r2SCAN run on Si30BC28N (P3) finished: magnetic moment = 0.00 Bohr magnetons per atom
r2SCAN run on Ni7PdSi8 (P-1), (10-1) surface, no spin finished: surface formation energy = 1.82 J m⁻²
r²SCAN, with the LDA for the positron, unrelaxed run on Pt3In5 (C2/m), vacancy: Pt1 (remark: may be much too long) finished: positron lifetime with Pt1 missing = 217 ps
HSE06 run on Cs2NaBiO3 (#198) finished: calculated Eg (direct) = 3.89 eV, calculated Eg (with SOC) = 3.79 eV, density = 4.64 g/cm^3, signed distance to the hull of all other phases (positive above) = 37 meV/atom
HSE06, as a correction to r²SCAN run on Sc2HfO5(-112) surface (#2), against: GaAs finished: HSE06 ionization potential = 7.51 eV, electron affinity χ calculated with HSE06 = 1.79 eV
HSE06 run on NdPtSb (#216) (remark: 4f levels left out) finished: calculated electronic band gap = 0.88 eV
r2SCAN run on CaRe9Ru50 (#189) finished: average volume per atom = 13.8 Å³/atom
r2SCAN run on AcPdIn (#62) finished: magnetic moment = 0.00 Bohr magnetons per atom
r2SCAN run on TaV3Ru6(113) surface (#11) finished: work function Φ = 4.83 eV
HSE06 run on PbO2 (P4/nmm) finished: calculated electronic band gap = 1.98 eV; vs experiment: PbO2 (β, P42/mnm): optical gap = 1.7 eV
r²SCAN+rVV10 run on calcite (CaCO3) finished: calculated electronic band gap = 5.79 eV
r2SCAN run on CaAlO(BO3) (#37) finished: formation energy from the elements = -3.14 eV/atom
r2SCAN run on Tl6La4TiTa4O21 (#83) finished: magnetic moment = 0.00 Bohr magnetons per atom
HSE06 run on Al8V7O25(BO3) (P1) finished: density = 3.40 g/cm^3, signed distance to the hull of all other phases (positive above) = 86 meV/atom
r2SCAN run on Zn3BeO4 (I-42m) finished: formation energy from the elements = -1.93 eV/atom
r²SCAN+rVV10 run on HgFe2O4 (#227) finished: maximum atomic magnetic moment μ_max = 3.88 μB, magnetization = 0.00 T, E(lowest non-FM order) − E(FM) = -75 meV per magnetic atom
HSE06 run on SnB2O4 (#60) finished: calculated Eg (direct) = 3.35 eV, calculated Eg (with SOC) = 3.33 eV
r²SCAN+U run on Bi4FeAl3O12 (#161) finished: G-modulus = 60 GPa, Young's modulus (Y) = 155 GPa
r2SCAN run on TiAlSn (#129) finished: G-modulus = 54 GPa, Young's modulus (Y) = 134 GPa
r2SCAN run on Yb2Si5N8 (#9) finished: formation energy from the elements = -1.38 eV/atom
r²SCAN+U run on SrCaCo(PO4)2 (#2) finished: bulk modulus = 84 GPa
r2SCAN run on CaYGaGeO6 (Pm) finished: electronic contribution to the dielectric constant from r2SCAN = 4.08
r2SCAN run on Ru2GaAlGe (#107) finished: magnetic moment = 0.00 Bohr magnetons per atom
r²SCAN+U run on Ba2NiNbO6 (#225) (remark: the crystal is unstable) finished: energy cost of O2 loss = -0.16 eV per molecule